{"compound": "In4NP2As", "space_group": "R3m", "method": "DFT-PBEsol", "bulk modulus [GPa]": 70}
{"compound": "GaCl2I", "space_group": "No. 2", "system": "pressure: 1 GPa", "method": "HSE06+D3", "calculated band gap [eV]": 4.28}
{"compound": "SnGe", "space_group": "No. 8", "method": "DFT (LDA)", "density of states within about 0.4 eV of the Fermi level [states/eV per atom]": 0.072}
{"compound": "FeTaF6", "space_group": "Fm-3m", "system": "+1% uniaxial strain along [001]", "method": "DFT-PBEsol", "net magnetic moment [μB/atom]": 0.38}
{"compound": "AlB2N3", "space_group": "No. 44", "system": "(010) in-plane biaxial strain of +2%", "method": "hybrid DFT (HSE06)", "calculated band gap [eV]": 4.58}
{"compound": "Ga3Al2As3P2", "space_group": "Cm", "system": "+1.5% shear strain between [001] and [010]", "method": "hybrid DFT (HSE06)", "mean distance to the nearest neighbour [Å]": 2.394, "shortest distance from Ga to its first shell of neighbours [Å]": 2.370, "longest distance from Ga to its first shell of neighbours [Å]": 2.461}
{"compound": "Mg5Ag", "space_group": "No. 155", "method": "DFT (LDA)", "density of states within about 0.2 eV of the Fermi level [states/eV per atom]": 0.285}
{"compound": "Ba2SeS2", "space_group": "No. 12", "method": "DFT-PBEsol", "static dielectric constant": 19.9}
{"compound": "Y4O", "space_group": "Pm-3m", "method": "vdW-DF3-opt2", "remark": "without LO-TO splitting", "highest zone-center phonon frequency [cm-1]": 273}
{"compound": "YInOSe2", "space_group": "P4/nmm", "method": "hybrid DFT (HSE06)", "calculated band gap [eV]": 1.65}
{"compound": "Ba3CaO4", "space_group": "No. 65", "method": "DFT (r2SCAN)", "density [g/cm³]": 5.514, "mean distance to the nearest neighbour [Å]": 2.618, "lattice constant a [Å]": 7.615, "lattice constant b [Å]": 10.73, "lattice constant c [Å]": 3.805, "mean distance from the Ba site to its 6 nearest neighbours [Å]": 2.726}
{"compound": "NaAgN2O6", "space_group": "No. 148", "method": "MACE-MPA-0 (machine-learned potential)", "bulk modulus [GPa]": 27}
{"compound": "ScAlO3", "space_group": "No. 26", "method": "DFT-PBEsol", "formation energy [eV/atom]": -3.25}
{"compound": "BaZr2As2", "space_group": "I4/mmm", "method": "DFT-PBEsol", "density of states within about 0.2 eV of the Fermi level [states/eV per atom]": 0.856, "shear modulus (Hill average) [GPa]": 30.61, "Young's modulus (Hill average) [GPa]": 76.46, "elastic constant C11 [GPa]": 92.18, "elastic constant C12 [GPa]": 48.65, "elastic constant C13 [GPa]": 26.51}
{"compound": "PrIrPt", "space_group": "No. 74", "method": "DFT (r2SCAN)", "net magnetic moment [μB/atom]": 0.75}
{"compound": "Ni4Sn5Ge3", "space_group": "No. 215", "system": "+0.8% uniaxial strain parallel to [001]", "method": "HISS", "calculated band gap [eV]": 0.00}